According to SOGGA11, Ni4Ti3 (R-3) has a density of states within about 0.4 eV of the Fermi level of 0.891 states/eV per atom.
At the rMGGAC level, Ge4S6SeTe (R3m) shows a density of states within about 0.4 eV of the Fermi level of 0.188 states/eV per atom.
According to v2-sregTM, AlCr (P4/nmm) has a density of states within about 0.4 eV of the Fermi level of 0.548 states/eV per atom.
At the LDA (VWN) level, P at the Se position in Cu3AsSe4 (P-43m) (doped with 25% phosphorus) shows a density of states within about 0.4 eV of the Fermi level of 0.472 states/eV per atom.
At the SG4 level, a neutral Pd vacancy in BaMg4Pd (Pmma) (24-atom cell) shows a density of states within about 0.4 eV of the Fermi level of 0.626 states/eV per atom.
According to HISS, Co at the Pd position in palladium ditelluride (P-3m1) (substituted fraction x = 1/9) has a density of states within about 0.4 eV of the Fermi level of 0.327 states/eV per atom.
According to r2SCAN+D3(BJ), Sn at the Pt position in sudovikovite (platinum diselenide) (substituted fraction x = 1/9) has a density of states within about 0.4 eV of the Fermi level of 0.106 states/eV per atom.
At the r2SCAN level, Bi substituting for Ga in D03 Fe3Ga (Fm-3m) (1 in 8) shows a density of states within about 0.4 eV of the Fermi level of 0.754 states/eV per atom, a spin polarisation near the Fermi level of -55.84 %, a net spin moment of the cell of 61.07 μB and a largest spin moment on one atom of 2.747 μB.